{"compound": "polar o-HfO2 co-doped on the cation sublattice with Sc (9.38%) and V (9.38%)", "system": "zero stress, single Hf26Sc3V3O64 SQS, single domain, axis 1 ∥ long axis, axis 3 ∥ P (fluorite reference)", "method": "r²SCAN+rVV10", "remark": "not checked against measurements", "elastic constant C44 [GPa]": 79, "elastic constant C55 [GPa]": 34, "elastic constant C66 [GPa]": 88}
{"compound": "polar orthorhombic (Pca21) Hf0.5Zr0.5O2 with Y on 12.5% of the cation sites and Mo on 6.25% of the cation sites", "system": "stress-free, one quasi-random Hf13Zr13Y4Mo2O64 cell, single domain, axis 1 the long one and 3 along the polarization as counted from fluorite", "method": "GGA-PBEsol", "remark": "not checked against measurements", "elastic constant C44 [GPa]": 76, "elastic constant C55 [GPa]": 67, "elastic constant C66 [GPa]": 104}
{"compound": "polar orthorhombic (Pca21) Hf0.75Zr0.25O2 with Y on 12.5% of the cation sites and compensating vacancies on 3.12% of the O sites", "system": "stress-free, one quasi-random Hf21Zr7Y4O62 cell, single domain, axis 1 the long one and 3 along the polarization as counted from fluorite", "method": "r²SCAN", "remark": "not checked against measurements", "elastic constant C44 [GPa]": 77, "elastic constant C55 [GPa]": 61, "elastic constant C66 [GPa]": 101}
{"compound": "polar o-ZrO2 co-doped on the cation sublattice with La (3.12%) and V (3.12%)", "system": "zero stress, single Zr30LaVO64 SQS, single domain, axis 1 ∥ long axis, axis 3 ∥ P (fluorite reference)", "method": "HSE", "remark": "not checked against measurements", "elastic constant C44 [GPa]": 79, "elastic constant C55 [GPa]": 57, "elastic constant C66 [GPa]": 97}
{"compound": "Ti-alloyed polar Pca2₁ Hf0.75Zr0.25O2 with Ti on 3.12% of cation sites", "system": "zero stress, single Hf23Zr8TiO64 SQS, single domain, axis 1 ∥ long axis, axis 3 ∥ P (fluorite reference)", "method": "GGA-PBEsol", "remark": "not checked against measurements", "elastic constant C44 [GPa]": 87, "elastic constant C55 [GPa]": 87, "elastic constant C66 [GPa]": 129}
{"compound": "polar orthorhombic (Pca21) HfO2 with Mg on 3.12% of the cation sites, compensating vacancies on 1.56% of the O sites and uncompensated vacancies on 1.56% of the O sites", "system": "stress-free, one quasi-random Hf31MgO62 cell, single domain, axis 1 the long one and 3 along the polarization as counted from fluorite", "method": "GGA-PBEsol", "remark": "not checked against measurements", "elastic constant C44 [GPa]": 83, "elastic constant C55 [GPa]": 83, "elastic constant C66 [GPa]": 120}
{"compound": "polar orthorhombic (Pca21) HfO2 with Ba on 6.25% of the cation sites and compensating vacancies on 3.12% of the O sites", "system": "(111) film at +2% biaxial strain, one quasi-random Hf30Ba2O62 cell, single domain, axis 1 the long one and 3 along the polarization as counted from fluorite", "method": "DFT-LDA", "remark": "not checked against measurements", "elastic constant C44 [GPa]": 80, "elastic constant C55 [GPa]": 53, "elastic constant C66 [GPa]": 73}
{"compound": "polar o-HfO2 co-doped on the cation sublattice with Sc (6.25%) and V (6.25%)", "system": "zero stress, single Hf28Sc2V2O64 SQS, single domain, axis 1 ∥ long axis, axis 3 ∥ P (fluorite reference)", "method": "r²SCAN+rVV10", "remark": "not checked against measurements", "elastic constant C44 [GPa]": 81, "elastic constant C55 [GPa]": 71, "elastic constant C66 [GPa]": 111}
{"compound": "polar o-ZrO2 co-doped on the cation sublattice with Ba (3.12%) and W (3.12%)", "system": "zero stress, single Zr30BaWO64 SQS, single domain, axis 1 ∥ long axis, axis 3 ∥ P (fluorite reference)", "method": "r²SCAN", "remark": "not checked against measurements", "elastic constant C44 [GPa]": 79, "elastic constant C55 [GPa]": 66, "elastic constant C66 [GPa]": 106}
{"compound": "polar orthorhombic (Pca21) HfO2 with Sr on 3.12% of the cation sites and Ta on 6.25% of the cation sites", "system": "stress-free, one quasi-random Hf29Ta2SrO64 cell, single domain, axis 1 the long one and 3 along the polarization as counted from fluorite", "method": "HSE", "remark": "not checked against measurements", "elastic constant C44 [GPa]": 96, "elastic constant C55 [GPa]": 87, "elastic constant C66 [GPa]": 130}
{"compound": "Sc/H co-substituted polar orthorhombic HfO2, Sc at 6.25% of the cation sublattice and H at 3.12% of the anion sublattice", "system": "zero stress, single Hf30Sc2O62H2 SQS, single domain, axis 1 ∥ long axis, axis 3 ∥ P (fluorite reference)", "method": "r²SCAN", "remark": "not checked against measurements", "elastic constant C44 [GPa]": 92, "elastic constant C55 [GPa]": 90, "elastic constant C66 [GPa]": 129}
{"compound": "Sn-alloyed polar Pca2₁ HfO2 with Sn on 6.25% of cation sites", "system": "ε_biax = 0%, (001) film, one Hf30Sn2O64 SQS, monodomain, axes: 1 long, 3 along P (P = 0 in fluorite)", "method": "r²SCAN+rVV10", "remark": "not checked against measurements", "elastic constant C44 [GPa]": 98, "elastic constant C55 [GPa]": 93, "elastic constant C66 [GPa]": 139}
{"compound": "Al/H co-substituted polar orthorhombic Hf0.5Zr0.5O2, Al at 6.25% of the cation sublattice and H at 3.12% of the anion sublattice", "system": "zero stress, single Hf15Zr15Al2O62H2 SQS, single domain, axis 1 ∥ long axis, axis 3 ∥ P (fluorite reference)", "method": "HSE", "remark": "not checked against measurements", "elastic constant C44 [GPa]": 87, "elastic constant C55 [GPa]": 68, "elastic constant C66 [GPa]": 109}
{"compound": "Hf0.5Zr0.5O2 (polar orthorhombic, Pca2_1) with Sr on 3.12% of cation sites and O-site vacancies of which 1.56% of O sites are compensating and 1.56% uncompensated", "system": "zero stress, single Zr16Hf15SrO62 SQS, single domain, axis 1 ∥ long axis, axis 3 ∥ P (fluorite reference)", "method": "GGA-PBEsol", "remark": "not checked against measurements", "elastic constant C44 [GPa]": 78, "elastic constant C55 [GPa]": 76, "elastic constant C66 [GPa]": 112}
{"compound": "polar orthorhombic (Pca21) HfO2 with La on 6.25% of the cation sites and H on 3.12% of the anion sites", "system": "stress-free, one quasi-random Hf30La2O62H2 cell, single domain, axis 1 the long one and 3 along the polarization as counted from fluorite", "method": "HSE", "remark": "not checked against measurements", "elastic constant C44 [GPa]": 96, "elastic constant C55 [GPa]": 82, "elastic constant C66 [GPa]": 121}
{"compound": "polar o-HfO2 co-doped on the cation sublattice with Sr (3.12%) and Nb (6.25%)", "system": "zero stress, single Hf29Nb2SrO64 SQS, single domain, axis 1 ∥ long axis, axis 3 ∥ P (fluorite reference)", "method": "r²SCAN+rVV10", "remark": "not checked against measurements", "elastic constant C44 [GPa]": 94, "elastic constant C55 [GPa]": 94, "elastic constant C66 [GPa]": 135}
{"compound": "polar orthorhombic (Pca21) Hf0.5Zr0.5O2 with Al on 12.5% of the cation sites and Mo on 6.25% of the cation sites", "system": "stress-free, one quasi-random Hf13Zr13Al4Mo2O64 cell, single domain, axis 1 the long one and 3 along the polarization as counted from fluorite", "method": "GGA-PBEsol", "remark": "not checked against measurements", "elastic constant C44 [GPa]": 63, "elastic constant C55 [GPa]": 42, "elastic constant C66 [GPa]": 85}
{"compound": "polar o-Hf0.5Zr0.5O2 co-doped on the cation sublattice with Ba (6.25%) and Nb (12.5%)", "system": "zero stress, single Hf13Zr13Nb4Ba2O64 SQS, single domain, axis 1 ∥ long axis, axis 3 ∥ P (fluorite reference)", "method": "r²SCAN", "remark": "not checked against measurements", "elastic constant C44 [GPa]": 82, "elastic constant C55 [GPa]": 68, "elastic constant C66 [GPa]": 99}